DFT results

r2SCAN run on BaO12Sr3Zr4 (Pm) finished: mean Bader basin volume (Ba) = 21.8 Å³, mean Bader basin volume (Sr) = 16.7 Å³, mean Bader basin volume (Zr) = 9.9 Å³, mean Bader basin volume (O) = 14.3 Å³
r2SCAN+rVV10 run on KNaPuSe3 (P21/m) finished: mean Bader basin volume (K) = 20.8 Å³, mean Bader basin volume (Na) = 10.1 Å³, mean Bader basin volume (Pu) = 20.6 Å³, mean Bader basin volume (Se) = 39.0 Å³
r2SCAN run on O3SrZr (C2/m) finished: mean Bader basin volume (Sr) = 17.9 Å³, mean Bader basin volume (Zr) = 10.7 Å³, mean Bader basin volume (O) = 16.0 Å³
r2SCAN run on CInIrY2 (P4/mmm) finished: mean Bader basin volume (Y) = 15.6 Å³, mean Bader basin volume (Ir) = 25.8 Å³, mean Bader basin volume (In) = 30.7 Å³, mean Bader basin volume (C) = 12.3 Å³
r2SCAN run on F6IrSc (R-3) finished: mean Bader basin volume (Sc) = 8.2 Å³, mean Bader basin volume (Ir) = 13.8 Å³, mean Bader basin volume (F) = 14.3 Å³
r2SCAN run on Al3PdSi2Zr3 (P-62m) finished: mean Bader basin volume (Zr) = 15.0 Å³, mean Bader basin volume (Pd) = 28.1 Å³, mean Bader basin volume (Al) = 9.4 Å³, mean Bader basin volume (Si) = 25.7 Å³
r2SCAN run on O3Te (Pnna) finished: mean Bader basin volume (Te) = 8.7 Å³, mean Bader basin volume (O) = 14.4 Å³
r2SCAN+U run on FeO4Pt (Cmmm) finished: mean Bader basin volume (Fe) = 7.5 Å³, mean Bader basin volume (Pt) = 11.8 Å³, mean Bader basin volume (O) = 11.3 Å³
r2SCAN run on CoCuSc2Sn2 (P3m1) finished: mean Bader basin volume (Sc) = 11.8 Å³, mean Bader basin volume (Co) = 17.9 Å³, mean Bader basin volume (Cu) = 17.8 Å³, mean Bader basin volume (Sn) = 26.9 Å³
r2SCAN+rVV10 run on F2H4N2Si (C2/m) finished: mean Bader basin volume (Si) = 2.7 Å³, mean Bader basin volume (N) = 13.1 Å³, mean Bader basin volume (H) = 2.9 Å³, mean Bader basin volume (F) = 13.1 Å³
r2SCAN run on Au8Ca3Sn (R3m) finished: mean Bader basin volume (Ca) = 13.9 Å³, mean Bader basin volume (Au) = 23.0 Å³, mean Bader basin volume (Sn) = 26.1 Å³
r2SCAN run on Sr4AgZn3 (Pmm2) finished: mean Bader basin volume (Sr) = 24.6 Å³, mean Bader basin volume (Ag) = 40.7 Å³, mean Bader basin volume (Zn) = 37.7 Å³